Q: What does BEEF-vdW (Quantum ESPRESSO) give for atomic oxygen on a +4% strained Fe(110) surface?
A: The O adsorption energy at 1/4 ML is -3.31 eV, the O adsorption energy from 1/4 to 1/2 ML is -2.50 eV, the O adsorption energy from 1/2 to 1 ML is -1.59 eV, the change in work function at 1/4 ML is 0.54 eV and the upright O vibration at 1/4 ML is 438 cm⁻¹.